Calculated properties

holmium magnesium germanide (Ho$_{2}$MgGe$_{2}$) [No. 127] by r²SCAN -> ε″ (interband, 0.5 eV) 16, ε″ (interband, 0.75 eV) 20, ε″ (interband, 1 eV) 17, ε″ (interband, 1.25 eV) 14, ε″ (interband, 1.5 eV) 15, ε″ (interband, 2 eV) 19
Ti-V-W compound TiVW [No. 74] by r²SCAN -> ε″ (interband, 0.5 eV) 61, ε″ (interband, 0.75 eV) 55, ε″ (interband, 1 eV) 44, ε″ (interband, 1.25 eV) 40, ε″ (interband, 1.5 eV) 38, ε″ (interband, 2 eV) 34
β-dimolybdenum nitride by r²SCAN -> ε″ (interband, 3 eV) 29, ε″ (interband, 5 eV) 14
Cr3Ge [Pm-3n] by r²SCAN -> ε″ (interband, 0.5 eV) 62, ε″ (interband, 0.75 eV) 32, ε″ (interband, 1 eV) 30, ε″ (interband, 1.25 eV) 29, ε″ (interband, 1.5 eV) 31, ε″ (interband, 2 eV) 25
Zr-Rh-Cu compound Zr$_{5}$Rh$_{4}$Cu [No. 123] by r²SCAN -> ε″ (interband, 0.5 eV) 75, ε″ (interband, 0.75 eV) 48, ε″ (interband, 1 eV) 43, ε″ (interband, 1.25 eV) 29, ε″ (interband, 1.5 eV) 17, ε″ (interband, 2 eV) 11
SrMg10Pd2 [Fmmm] by r²SCAN -> ε″ (interband, 0.5 eV) 143, ε″ (interband, 0.75 eV) 76, ε″ (interband, 1 eV) 35, ε″ (interband, 1.25 eV) 24, ε″ (interband, 1.5 eV) 17, ε″ (interband, 2 eV) 11
Ba-Cu-In compound BaCuIn$_{4}$ [No. 63] by r²SCAN -> ε″ (interband, 0.5 eV) 100, ε″ (interband, 0.75 eV) 70, ε″ (interband, 1 eV) 52, ε″ (interband, 1.25 eV) 48, ε″ (interband, 1.5 eV) 35, ε″ (interband, 2 eV) 18
indium gallium telluride (InGaTe) [No. 156] by r²SCAN+rVV10 -> ε″ (interband, 0.5 eV) 9.9, ε″ (interband, 0.75 eV) 13, ε″ (interband, 1 eV) 21, ε″ (interband, 1.25 eV) 30, ε″ (interband, 1.5 eV) 33, ε″ (interband, 2 eV) 44
zirconium tritelluride [No. 11] by r²SCAN+rVV10 -> ε″ (interband, 0.5 eV) 13, ε″ (interband, 0.75 eV) 17, ε″ (interband, 1 eV) 14, ε″ (interband, 1.25 eV) 17, ε″ (interband, 1.5 eV) 13, ε″ (interband, 2 eV) 8.0
La-Mg-Cu compound LaMgCu [No. 51] by r²SCAN -> ε″ (interband, 0.5 eV) 93, ε″ (interband, 0.75 eV) 55, ε″ (interband, 1 eV) 39, ε″ (interband, 1.25 eV) 26, ε″ (interband, 1.5 eV) 22, ε″ (interband, 2 eV) 15
Y-Hf-Zn compound Y$_{2}$HfZn$_{6}$ [No. 191] by r²SCAN -> ε″ (interband, 3 eV) 6.9, ε″ (interband, 5 eV) 10
Ti2BC [Cmcm] by r²SCAN -> ε″ (interband, 0.5 eV) 25, ε″ (interband, 0.75 eV) 17, ε″ (interband, 1 eV) 16, ε″ (interband, 1.25 eV) 17, ε″ (interband, 1.5 eV) 18, ε″ (interband, 2 eV) 20
Sc-Ir-Zn compound Sc$_{3}$Ir$_{4}$Zn [No. 123] by r²SCAN -> ε″ (interband, 3 eV) 9.0, ε″ (interband, 5 eV) 17
LaAu2ZnAl2 [P-3m1] by r²SCAN -> ε″ (interband, 3 eV) 14, ε″ (interband, 5 eV) 7.5
Co3Rh2 [C2/m] by r²SCAN -> ε″ (interband, 3 eV) 17, ε″ (interband, 5 eV) 5.7
sodium silicide (NaSi$_{17}$) [No. 227] by r²SCAN -> ε″ (interband, 0.5 eV) 25, ε″ (interband, 0.75 eV) 9.5, ε″ (interband, 1 eV) 4.7, ε″ (interband, 1.25 eV) 2.7, ε″ (interband, 1.5 eV) 0.93, ε″ (interband, 2 eV) 0.84
Cr2FeNi [Pmmm] by r²SCAN -> ε″ (interband, 3 eV) 20, ε″ (interband, 5 eV) 8.0
Cu3Ag [P-1] by r²SCAN -> ε″ (interband, 0.5 eV) 20, ε″ (interband, 0.75 eV) 5.0, ε″ (interband, 1 eV) 2.0, ε″ (interband, 1.25 eV) 1.0, ε″ (interband, 1.5 eV) 0.62, ε″ (interband, 2 eV) 5.7
Y2ScPd9 [P4/mmm] by r²SCAN -> ε″ (interband, 0.5 eV) 3.7, ε″ (interband, 0.75 eV) 2.0, ε″ (interband, 1 eV) 13, ε″ (interband, 1.25 eV) 8.0, ε″ (interband, 1.5 eV) 7.5, ε″ (interband, 2 eV) 17
Sc$_{4}$C$_{2}$F$_{3}$ [No. 164] by r²SCAN+rVV10 -> ε″ (interband, 3 eV) 4.8, ε″ (interband, 5 eV) 5.6
MnRhAu2 [P4/mmm] by r²SCAN -> ε″ (interband, 3 eV) 15, ε″ (interband, 5 eV) 5.8
Ba-Mg-Rh-Ga compound BaMgRhGa$_{2}$ [No. 123] by r²SCAN -> ε″ (interband, 0.5 eV) 6.8, ε″ (interband, 0.75 eV) 6.9, ε″ (interband, 1 eV) 9.0, ε″ (interband, 1.25 eV) 13, ε″ (interband, 1.5 eV) 15, ε″ (interband, 2 eV) 15
Zr-Pd-Pt compound Zr$_{2}$PdPt [No. 31] by r²SCAN -> ε″ (interband, 0.5 eV) 62, ε″ (interband, 0.75 eV) 42, ε″ (interband, 1 eV) 31, ε″ (interband, 1.25 eV) 29, ε″ (interband, 1.5 eV) 25, ε″ (interband, 2 eV) 20
Mo2FeNi3 [P63/mmc] by r²SCAN -> ε″ (interband, 0.5 eV) 64, ε″ (interband, 0.75 eV) 62, ε″ (interband, 1 eV) 52, ε″ (interband, 1.25 eV) 54, ε″ (interband, 1.5 eV) 50, ε″ (interband, 2 eV) 36
YSc2CuAl3Ge2 [Amm2] by r²SCAN -> ε″ (interband, 0.5 eV) 30, ε″ (interband, 0.75 eV) 19, ε″ (interband, 1 eV) 20, ε″ (interband, 1.25 eV) 31, ε″ (interband, 1.5 eV) 31, ε″ (interband, 2 eV) 24
Ba-Zn-Al compound BaZnAl$_{3}$ [No. 107] by r²SCAN -> ε″ (interband, 0.5 eV) 47, ε″ (interband, 0.75 eV) 33, ε″ (interband, 1 eV) 22, ε″ (interband, 1.25 eV) 18, ε″ (interband, 1.5 eV) 19, ε″ (interband, 2 eV) 27
calcium germanide (CaGe) [No. 63] by r²SCAN -> ε″ (interband, 0.5 eV) 5.8, ε″ (interband, 0.75 eV) 7.4, ε″ (interband, 1 eV) 8.1, ε″ (interband, 1.25 eV) 4.5, ε″ (interband, 1.5 eV) 3.8, ε″ (interband, 2 eV) 6.9
La-Mn-Rh compound LaMn$_{2}$Rh$_{3}$ [No. 191] by r²SCAN -> ε″ (interband, 0.5 eV) 88, ε″ (interband, 0.75 eV) 55, ε″ (interband, 1 eV) 50, ε″ (interband, 1.25 eV) 39, ε″ (interband, 1.5 eV) 30, ε″ (interband, 2 eV) 21
Mg-Pd-Cu compound MgPd$_{2}$Cu$_{2}$ [No. 12] by r²SCAN -> ε″ (interband, 3 eV) 9.0, ε″ (interband, 5 eV) 5.6
TiPd6Tl [P4/mmm] by r²SCAN -> ε″ (interband, 3 eV) 17, ε″ (interband, 5 eV) 6.0
Ca-Pd-Au compound Ca$_{2}$Pd$_{5}$Au$_{5}$ [No. 47] by r²SCAN -> ε″ (interband, 3 eV) 9.5, ε″ (interband, 5 eV) 4.5
Ti-Ir-Zn compound TiIrZn$_{2}$ [No. 11] by r²SCAN -> ε″ (interband, 0.5 eV) 41, ε″ (interband, 0.75 eV) 29, ε″ (interband, 1 eV) 28, ε″ (interband, 1.25 eV) 33, ε″ (interband, 1.5 eV) 27, ε″ (interband, 2 eV) 20